At the r2SCAN level, Ba5SiO4Cl6 in C2/c shows a shear elastic modulus of 18 GPa and a Young's modulus of elasticity of 46 GPa.